DFT results

Task: estimate the rev-vdW-DF2 result for neutral interstitial Ge (Ge_i) in Sc4GeCBi in P21/m (28-atom host supercell, chemical potentials taken from the elemental phases) (remark: doubtful: it includes the strain energy of another functional's geometry).
Answer: formation energy 0.78 eV

Task: estimate the HSE06 hybrid DFT result for LaRh2Zn3 intermetallic in P6/mmm.
Answer: mean density of states in a window of roughly ±0.4 eV centred on EF 0.384 states/eV per atom

Task: estimate the BEEF-vdW result for InSbTe3 in Pnma.
Answer: me* 0.28 m_0

Task: estimate the DFT (PBEsol) result for NbPd8 in I4/mmm.
Answer: computed Eg 0.00 eV

Q: What does PET-MAD-S 1.6 (machine-learned potential) give for the (001) surface of YRe4Si2 (yttrium rhenium silicide) in P42/mnm (thickness t = 8.2 Å)?
A: The surface energy σ is 3.04 J/m^2.

Task: estimate the DFT (PBEsol) result for a (110) film of SnAs (about 12 Å thick, with Ge for the outermost Sn).
Answer: E_vac − EF 4.81 eV

Task: estimate the r2SCAN+rVV10 result for Ga substituting for Al (site 2 of 2) in TaCo4Al3 in I4/mmm (1 in 12).
Answer: energy of substitution 0.56 eV

Task: estimate the r2SCAN+rVV10 result for the (11-20) surface of RuCo2Ag in P3m1 (7.9 Å film).
Answer: E_vac − EF 4.33 eV

Task: estimate the vdW-DF2 result for the (010) surface of InGa2AlO6 (indium gallium aluminum oxide) in C2/c (thickness t = 9.0 Å).
Answer: EA 5.84 eV

Q: What does r2SCAN+D3(BJ) give for a two-dimensional structure of NbSnS4 (niobium tin sulfide) in C2/m (2-layer slab)?
A: The cleavage energy Ecl is 0.37 J/m^2.

Q: What does r2SCAN meta-GGA give for a neutral Li interstitial in Ba3InSe4Cl in I4/mcm (36-atom cell)?
A: The largest displacement magnitude among host-lattice atoms is 0.623 Å.

Task: estimate the HSE06+D3(BJ) result for Pt3Se4Te2 in Cm.
Answer: computed Eg 0.00 eV

Q: What does DFT (PBEsol) give for the (100) surface of SrPtCuAs2 (strontium platinum copper arsenide) in P4/nmm (thickness t = 4.3 Å)?
A: The E_vac − EF is 3.71 eV.

Task: estimate the DFT (PBEsol) result for the (010) surface of NbW intermetallic in Cmmm (thickness t = 6.8 Å).
Answer: E_vac − EF 4.76 eV

Q: What does WC give for SrBiBS4 in C2/m?
A: The harmonic average of the effective mass of holes over crystal directions is 0.622 m_0.

Q: What does HSE06 hybrid DFT give for the (100) surface of TiAlN (titanium aluminum nitride) in I-4m2 (thickness t = 4.2 Å)?
A: The computed Eg is 0.00 eV.